Simulation summary

When V_As near the Al₂O₃/GaAs(001) interface (Ga-terminated GaAs) (interface 1, upper (001) surface of GaAs, cation-terminated, adjoining Al₂O₃: site 1.7 Å within GaAs, bonded to 4 Ga) is calculated with DFT (r2SCAN) (remark: one site in one model; the defect moves or rebonds away from this site; includes a wider rearrangement of the stack; a lower state of another sort isn't counted; not converged with the cell's size; the same calculation in HSE06 missed its lab check), the +1/-1 CTL relative to the GaAs VBM is 0.65 eV.